Simulation summary

Within HSE12, Li2MgI4 [Imma, #74] is found to have a calculated band gap of 3.57 eV.
Within r2SCAN+D3(BJ), Ne [Fm-3m, #225] (remark: doubtful: two programs disagree under rVV10) is found to have a direction-averaged hole mass mh (harmonic mean) of 5.437 m_e.